Simulation summary

Compound & System & Theory & Remark & Isotropic ⁶⁹Ga hyperfine coupling a [MHz] & Axial ⁶⁹Ga hyperfine coupling b (A∥ = a + 2b) [MHz] \\
\hline
GaN & Rh interstitial, charge 0, spin 1/2, about C1 symmetry, nucleus: Ga with 3 N at 1.87 to 2.23 Å and 1 Rh at 2.21 Å, 2.21 Å from the atom with the most spin & r2SCAN on HSE06 geometries & the isotropic part lacks core polarization; in a test radical the isotropic part was over 25% off the all-electron value & 65.6 & 3.84 \\